Computed values

β-silicon nitride, Ag_i, net spin 1 μB at charge -2 and 0 μB at charge -3
functional: DD-r2SCAN
remark: one charge is never the lowest (negative U); such values missed their lab check
E(q = -2, R_eq of q = -3) − E(q = -2, R_eq of q = -2): 0.82 eV
Huang–Rhys S of the final charge state -2 after a vertical transition at the geometry of charge state -3: 12
effective vibrational quantum ħΩ at charge -2 along the generalized coordinate Q between charge states -2 and -3: 59 meV
E(q = -3, R_eq of q = -2) − E(q = -3, R_eq of q = -3): 0.85 eV
Huang–Rhys S of the final charge state -3 after a vertical transition at the geometry of charge state -2: 12
effective vibrational quantum ħΩ at charge -3 along the generalized coordinate Q between charge states -2 and -3: 64 meV

VSi2 [P6222], 0.2 at.% excess Si
functional: PBEsol + transition-state theory with r2SCAN vibrations
remark: the same calculation in r2SCAN missed its lab check on diffusion in compounds; leaves out a mechanism that could be faster; a lower path may exist
Arrhenius activation energy of the basal-plane mass-transport diffusion coefficient of Si (not the tracer coefficient) at 300 °C: 3.83 eV
log10 of the mass-transport (not tracer) diffusion coefficient of Si in cm²/s at 100 °C in the basal plane: -51.4
log10 of the mass-transport (not tracer) diffusion coefficient of Si in cm²/s at 300 °C in the basal plane: -33.4
log10 of the mass-transport (not tracer) diffusion coefficient of Si in cm²/s at 400 °C in the basal plane: -28.3